First-principles data

Crystal & Space group & System & measured & Method & Remark & Result \\
\hline
Au & Fm-3m & (001) surface, 12.4 Å film & Au (Fm-3m): mean surface energy 1.37 J/m² (measurement temperature uncertain) & MACE-MPA-0 (machine-learned potential) & - & surface formation energy 0.88 J/m^2 \\
(11-20) trigonal MgZn$_{2}$Se$_{3}$ surface & P3m1 & slab thickness = 6.1 Å & - & SevenNet-l3i5 (machine-learned potential) & - & surface formation energy 0.42 J/m^2 \\
TiMoTe4 & P-6m2 & - & - & DFT (LDA) & - & electronic density of states near the Fermi level (within about 0.4 eV) 0.426 states/eV per atom \\
NbS2 & - & neutral S-on-Nb antisite in a sheet, 36-atom cell & - & DFT (r2SCAN) & - & WF 6.13 eV \\
LaIrNiAs2 & P4/nmm & (100) surface, 8.7 Å film & - & DFT (r2SCAN) & doubtful: it includes the strain energy of another functional's geometry & surface formation energy 1.05 J/m^2 \\
(110) cubic Li$_{3}$Ag surface & Fm-3m & slab thickness = 4.5 Å & - & PBE+D4 & doubtful: it includes the strain energy of another functional's geometry & surface formation energy 0.65 J/m^2 \\
(10-10) hexagonal InAlS$_{3}$ surface & P6$_{3}$/mmc & slab thickness = 6.8 Å & - & HSE06@PBE & - & CBM depth below vacuum 4.47 eV \\
(001) rock-salt scandium nitride surface & - & slab thickness = 11.2 Å & - & DFT-PBE & - & CBM depth below vacuum 3.57 eV \\
rhombohedral ordered Cd$_{0.4}$Zn$_{0.6}$S$_{0.8}$Se$_{0.2}$ & R3m & - & - & MS2 & doubtful: it includes the strain energy of another functional's geometry & E$_{f}$ -0.66 eV atom⁻¹ \\
(100) MnP-type nickel monosilicide surface & Pnma & slab thickness = 7.8 Å & NiSi (Pnma): work function 4.84 eV (approximate value) & DFT-PBE & - & WF 4.84 eV \\
Y2ScIn3Al2N8 & Pm & - & - & DFT-PBEsol & - & mean atomic volume 11.8 Å³ per atom \\
orthorhombic TiTaSi$_{4}$ & F222 & vanadium incorporated on the Ti sublattice, 1/6 substitution & - & DFT-PBE & - & electronic density of states near the Fermi level (within about 0.4 eV) 0.315 states/eV per atom \\